According to DFT (PBEsol), the point defect Se_S (site 1 of 2) in monoclinic Bi₂S₃O₁₂ in C2/c, monoclinic (sublattice concentration 1/6) has a substitution energy of 3.32 eV.
According to DFT-LDA, the point defect Sn_Ag (site 1 of 2) in orthorhombic Ag₃PSe₄ in Pmn2₁, orthorhombic (sublattice concentration 1/12) (remark: doubtful: it includes the strain energy of another functional's geometry) has a substitution energy of 0.13 eV.
At the GAM level, the point defect Sb_Ge (site 2 of 2) in trigonal Pd₂Ge in P31m, trigonal (sublattice concentration 1/9) (remark: doubtful: it includes the strain energy of another functional's geometry) shows a substitution energy of 0.34 eV.
At the rMS-RPBEl level, P substituting for Se in Sn3SeTe2 in P-3m1 (1 in 4) (remark: doubtful: it includes the strain energy of another functional's geometry) shows a substitution energy of 0.90 eV.